Simulation summary

formula	symmetry	case	method	remark	E_vac − E_CBM [eV]
SnGeSe3	P21/c	sheet, 2 layers	r²SCAN+rVV10	-	4.13
3R-WS₂	R3m, #160	2D sheet, 4 layers thick	TASK	doubtful	3.92
NaSr₃Sb₂H(100) surface	Immm, #71	4.7 Å thick layer	r2SCAN	-	1.36
PtSSe	P-3m1	sheet, 3 layers	r²SCAN+rVV10	doubtful	4.48
CuC₄N₂H₄Cl₂	C2/m, #12	2D sheet, 3 layers thick	r²SCAN+D3(BJ)	-	4.77
CaS₂O₆	-	scandium on the calcium site in a sheet, 1-in-4 replacement	HSE06	-	1.94
In2GaAs3	Cmc21	(100) surface, 4.1 Å film	r2SCAN	-	3.40
InAlAs₂ (indium aluminum arsenide)	P3m1, #156	(112̄0) slab, 16.6 Å thick layer	HLE16	-	4.83
Ag₂Se (silver selenide)	Pnma, #62	(001) slab, 13.8 Å thick layer	HISS	-	5.30
SrBe₂P₂ (strontium beryllium phosphide)	I4/mmm, #139	(100) slab, 9.1 Å thick layer	HSE06	-	3.68
GaAl2B2As5	R3m	(11-20) surface, 7.5 Å film	r²SCAN+D4	-	4.25
ZrSn2Se6	R-3	sheet, 3 layers	BEEF-vdW	-	5.97